Simulation summary

Mg1 O4 Zn3 (Pm3̄m) by MACE-MPA-0 (machine-learned potential) → modulus of rigidity (Hill average) 75.94 GPa, VRH-averaged elastic modulus E 198.8 GPa, enthalpy of mixing ΔH_mix from the Fm3̄m end members ZnO and MgO -5.982 meV atom⁻¹, Poisson's ratio from the Hill-averaged bulk and shear moduli 0.309, v_L (polycrystal) 6.850 km s⁻¹, aggregate shear-wave velocity V_S 3.601 km s⁻¹
Hg4 S2 Se1 Te3 Zn2 (Pm) by Stillinger-Weber (force field) → modulus of rigidity (Hill average) 18.85 GPa, VRH-averaged elastic modulus E 50.92 GPa, highest Gamma-point phonon wavenumber of the calculated cell 405.2 cm-1, enthalpy of mixing ΔH_mix from the Pm end members Hg₄Zn₂Se₃Te₃ and Hg₄Zn₂S₃Te₃ -1.994 meV atom⁻¹
Co1 Mn1 Sc1 V1 (P4mm) by MACE-MPA-0 (machine-learned potential) → modulus of rigidity (Hill average) 49.87 GPa, VRH-averaged elastic modulus E 132.9 GPa, single-crystal elastic constant C11 240.5 GPa, single-crystal elastic constant C12 69.22 GPa, single-crystal elastic constant C13 99.06 GPa, single-crystal elastic constant C33 176.8 GPa
ScInAlN3 (P3m1) by PET-MAD-S 1.6 (machine-learned potential) → modulus of rigidity (Hill average) 134.1 GPa, VRH-averaged elastic modulus E 333.6 GPa, single-crystal elastic constant C11 418.1 GPa, single-crystal elastic constant C12 138.9 GPa, single-crystal elastic constant C13 94.93 GPa, single-crystal elastic constant C33 461.4 GPa
Cd1 Mg1 O6 Sn1 Ti1 (R3) by MACE-MPA-0+D3(BJ) (machine-learned potential) → modulus of rigidity (Hill average) 63.86 GPa, VRH-averaged elastic modulus E 168.9 GPa, single-crystal elastic constant C11 284.7 GPa, single-crystal elastic constant C12 141.8 GPa, single-crystal elastic constant C13 93.11 GPa, single-crystal elastic constant C33 227.2 GPa
CdCl2 (P-3m1) by PBE+D3(BJ) → modulus of rigidity (Hill average) 9.83 GPa, VRH-averaged elastic modulus E 25.45 GPa, single-crystal elastic constant C11 54.82 GPa, single-crystal elastic constant C12 21.68 GPa, single-crystal elastic constant C13 10.26 GPa, single-crystal elastic constant C33 20.09 GPa
O3 Sn1 Zn1 (C2/m) by DFT-PBEsol → modulus of rigidity (Hill average) 63.85 GPa, VRH-averaged elastic modulus E 163.1 GPa, Poisson's ratio from the Hill-averaged bulk and shear moduli 0.277, v_L (polycrystal) 5.863 km s⁻¹, aggregate shear-wave velocity V_S 3.254 km s⁻¹, elastic-constant Debye temperature T_D 461.5 K
Ca2 Mg1 O8 P2 (R3̄m) by DFT-PBEsol → modulus of rigidity (Hill average) 25.86 GPa, VRH-averaged elastic modulus E 72.43 GPa, single-crystal elastic constant C11 197.7 GPa, single-crystal elastic constant C12 70.28 GPa, single-crystal elastic constant C13 73.74 GPa, single-crystal elastic constant C33 271.0 GPa
Al3 As1 O12 P2 (C2) by MACE-MPA-0+D3(BJ) (machine-learned potential) → modulus of rigidity (Hill average) 30.25 GPa, VRH-averaged elastic modulus E 68.89 GPa, highest Gamma-point phonon wavenumber of the calculated cell 1177 cm-1, enthalpy of mixing ΔH_mix from the P3121 end members AlAsO₄ and AlPO₄ 0.312 meV atom⁻¹, Poisson's ratio from the Hill-averaged bulk and shear moduli 0.139, v_L (polycrystal) 5.035 km s⁻¹
Ge2 Si3 Sn5 (R3m) by GFN1-xTB (tight binding) → modulus of rigidity (Hill average) 16.03 GPa, VRH-averaged elastic modulus E 43.06 GPa, single-crystal elastic constant C11 58.67 GPa, single-crystal elastic constant C12 30.55 GPa, single-crystal elastic constant C13 37.20 GPa, single-crystal elastic constant C33 100.3 GPa
Al1 Ga2 N4 Sc1 (Cm) by SevenNet-l3i5 (machine-learned potential) → modulus of rigidity (Hill average) 93.54 GPa, VRH-averaged elastic modulus E 243.9 GPa, highest Gamma-point phonon wavenumber of the calculated cell 668.9 cm-1, enthalpy of mixing ΔH_mix from the C2/m end members Sc₃AlN₄ and Ga₃AlN₄ -19.83 meV atom⁻¹, Poisson's ratio from the Hill-averaged bulk and shear moduli 0.304, v_L (polycrystal) 7.710 km s⁻¹
Cl2 F6 I3 Sb1 (P1̄) by SevenNet-0+D3(BJ) (machine-learned potential) → modulus of rigidity (Hill average) 3.27 GPa, VRH-averaged elastic modulus E 8.70 GPa, highest Gamma-point phonon wavenumber of the calculated cell 558.4 cm-1, Poisson's ratio from the Hill-averaged bulk and shear moduli 0.331
In4 P3 Sb1 (P4̄3m) by DFT (LDA) → modulus of rigidity (Hill average) 28.69 GPa, VRH-averaged elastic modulus E 74.63 GPa, single-crystal elastic constant C11 88.23 GPa, single-crystal elastic constant C12 49.46 GPa, single-crystal elastic constant C44 37.32 GPa, Poisson's ratio from the Hill-averaged bulk and shear moduli 0.301
Ba1 O9 Sr2 Ti3 (P3̄m1) by rigid-ion Morse (force field) → modulus of rigidity (Hill average) 92.46 GPa, VRH-averaged elastic modulus E 234.0 GPa, single-crystal elastic constant C11 313.5 GPa, single-crystal elastic constant C12 104.8 GPa, single-crystal elastic constant C13 81.66 GPa, single-crystal elastic constant C33 335.0 GPa
Al1 Bi2 Ga1 (P3m1) by SevenNet-l3i5 (machine-learned potential) → modulus of rigidity (Hill average) 11.23 GPa, VRH-averaged elastic modulus E 30.71 GPa, single-crystal elastic constant C11 56.03 GPa, single-crystal elastic constant C12 33.68 GPa, single-crystal elastic constant C13 28.04 GPa, single-crystal elastic constant C33 56.20 GPa
In2 S1 Se1 (R3m) by MACE-MPA-0+D3(BJ) (machine-learned potential) → modulus of rigidity (Hill average) 15.44 GPa, VRH-averaged elastic modulus E 38.85 GPa, single-crystal elastic constant C11 73.61 GPa, single-crystal elastic constant C12 28.28 GPa, single-crystal elastic constant C13 8.50 GPa, single-crystal elastic constant C33 31.93 GPa